Computed values

[vdW-DF-cx] orthorhombic intermetallic MnFe₃Co₂ in Cmmm, orthorhombic, (010) face, 17.9 Å thick: mean density of states in a window of roughly ±0.2 eV centred on EF = 0.993 states/eV per atom, spin polarization near the Fermi level = 26.61 %, largest atomic spin magnetic moment = 2.749 μB
[r2SCAN+SOC] tetragonal titanium telluride Ti₅Te₄ in I4/m, tetragonal, (101) face, 13.8 Å thick: mean density of states in a window of roughly ±0.2 eV centred on EF = 0.874 states/eV per atom
[r2SCAN] Ra2SrPtO6 in Fm-3m, (110) surface, 9.1 Å film: mean density of states in a window of roughly ±0.2 eV centred on EF = 0.986 states/eV per atom
[PBEsol] tetragonal intermetallic Ba₂SrGa in P4/mmm, tetragonal, (110) face, 5.8 Å thick: mean density of states in a window of roughly ±0.2 eV centred on EF = 1.144 states/eV per atom
[r2SCAN+SOC] tetragonal intermetallic TiTa₄Mo₅ in P4/mmm, tetragonal: mean density of states in a window of roughly ±0.2 eV centred on EF = 0.886 states/eV per atom
[r2SCAN] Pt3Au in P4/mmm, (110) surface, 7.9 Å film: mean density of states in a window of roughly ±0.2 eV centred on EF = 1.270 states/eV per atom
[HSE06] IrPtSn4 in P4/mmm, (101) surface, 3.7 Å film (remark: doubtful): mean density of states in a window of roughly ±0.2 eV centred on EF = 0.483 states/eV per atom
[LDA] tetragonal intermetallic Pt₂CuGa in I4/mmm, tetragonal, (100) face, 6.0 Å thick: mean density of states in a window of roughly ±0.2 eV centred on EF = 0.387 states/eV per atom
[r2SCAN] cubic intermetallic Au₃Cu in Pm3̄m, cubic, (311) face, 3.6 Å thick (remark: doubtful): mean density of states in a window of roughly ±0.2 eV centred on EF = 0.266 states/eV per atom
[MVS] orthorhombic intermetallic BaMg₅Au₂ in Immm, orthorhombic, (100) face, 10.8 Å thick: mean density of states in a window of roughly ±0.2 eV centred on EF = 0.563 states/eV per atom
[r2SCAN] tetragonal intermetallic HfPd₅In₄ in P4/mmm, tetragonal, (110) face, 7.0 Å thick (remark: doubtful): mean density of states in a window of roughly ±0.2 eV centred on EF = 0.525 states/eV per atom
[optB88-vdW] intermetallic Mg₂HfZn₃, (101)-oriented film, film thickness ~12 Å, {310}-oriented with respect to the parent cubic axes, Ca in place of the outermost Mg: mean density of states in a window of roughly ±0.2 eV centred on EF = 0.565 states/eV per atom
[LDA] monoclinic intermetallic Ca₄IrPt in C2/c, monoclinic, (001) face, 5.2 Å thick: mean density of states in a window of roughly ±0.2 eV centred on EF = 0.378 states/eV per atom
[HSE06] tetragonal intermetallic Au₈Cu in I4/mmm, tetragonal, (001) face, 3.9 Å thick (remark: doubtful): mean density of states in a window of roughly ±0.2 eV centred on EF = 0.298 states/eV per atom
[LDA] tetragonal intermetallic MgSc₃Ru₂ in P4/mmm, tetragonal, (110) face, 4.5 Å thick (remark: doubtful): mean density of states in a window of roughly ±0.2 eV centred on EF = 0.740 states/eV per atom
[HSE06] intermetallic WIr₃, (100)-oriented film, film thickness ca. 9 Å, {0001} surface in the underlying hexagonal setting, Rh substitution at the outermost Ir positions: mean density of states in a window of roughly ±0.2 eV centred on EF = 0.649 states/eV per atom
[PBEsol] cubic intermetallic Mn₂ZnGa in Fm3̄m, cubic, (110) face, 8.3 Å thick: mean density of states in a window of roughly ±0.2 eV centred on EF = 0.740 states/eV per atom, largest atomic spin magnetic moment = 2.897 μB
[r2SCAN] monoclinic intermetallic Hf₃CoGa₃ in C2/m, monoclinic, (100) face, 9.3 Å thick: mean density of states in a window of roughly ±0.2 eV centred on EF = 0.627 states/eV per atom
[PBEsol] TaCrAlC in P63mc: mean density of states in a window of roughly ±0.2 eV centred on EF = 0.557 states/eV per atom, modulus of rigidity (Hill average) = 132.6 GPa, VRH-averaged elastic modulus E = 324.7 GPa, elastic tensor component C11 = 362.5 GPa, elastic tensor component C12 = 97.13 GPa, elastic tensor component C13 = 130.3 GPa
[r2SCAN] UCuC2 in P4/nmm: mean density of states in a window of roughly ±0.2 eV centred on EF = 0.397 states/eV per atom, spin polarization near the Fermi level = 30.80 %, largest atomic spin magnetic moment = 1.111 μB
[BLYP] Au3Sn2Sb2 in C2/m, (110) surface, 8.1 Å film: mean density of states in a window of roughly ±0.2 eV centred on EF = 0.444 states/eV per atom
[r2SCAN+D3(BJ)-ATM+SOC] orthorhombic tantalum niobium tungsten silicide TaNbWSi₆ in Fmm2, orthorhombic, (100) face, 6.9 Å thick: mean density of states in a window of roughly ±0.2 eV centred on EF = 0.556 states/eV per atom
[PBEsol] LaCu2SnSb, (110) film, about 9 Å thick ({100} on the underlying tetragonal axes), with Au for the outermost Cu: mean density of states in a window of roughly ±0.2 eV centred on EF = 0.450 states/eV per atom
[PBEsol] PdAu2In6 in Immm, (001) surface, 6.9 Å film: mean density of states in a window of roughly ±0.2 eV centred on EF = 0.475 states/eV per atom
[r2SCAN+SOC] monoclinic intermetallic TaNb₆Mo₂ in C2/m, monoclinic, (100) face, 4.9 Å thick: mean density of states in a window of roughly ±0.2 eV centred on EF = 0.794 states/eV per atom
[PBEsol] monoclinic chromium diphosphide (CrP₂) in C2/m, monoclinic, (100) face, 7.1 Å thick: mean density of states in a window of roughly ±0.2 eV centred on EF = 0.576 states/eV per atom
[HSE06] ZrTiAs, (100) film, about 8 Å thick, with Ta for the outermost Ti: mean density of states in a window of roughly ±0.2 eV centred on EF = 0.472 states/eV per atom
[r2SCAN] monoclinic titanium tantalum carbide Ti₄Ta₂C₅ in C2/m, monoclinic, (110) face, 4.4 Å thick: mean density of states in a window of roughly ±0.2 eV centred on EF = 0.569 states/eV per atom
[r2SCAN+D3(BJ)] tetragonal strontium magnesium platinum silicide SrMg₂PtSi in I4mm, tetragonal, (100) face, 6.6 Å thick: mean density of states in a window of roughly ±0.2 eV centred on EF = 0.614 states/eV per atom
[HISS] MoSi2-type Au₂Al in I4/mmm, tetragonal, (101) face, 9.3 Å thick: mean density of states in a window of roughly ±0.2 eV centred on EF = 0.256 states/eV per atom
[HISS] rhombohedral intermetallic CaAg₂Ga in R3̄m, rhombohedral, (101̄0) face, 5.2 Å thick (remark: doubtful): mean density of states in a window of roughly ±0.2 eV centred on EF = 0.383 states/eV per atom
[HSE06] hexagonal yttrium gold silicide YAuSi in P6̄m2, hexagonal: mean density of states in a window of roughly ±0.2 eV centred on EF = 0.414 states/eV per atom, mean Fermi velocity ⟨vF⟩ = 6.154 10⁵ m/s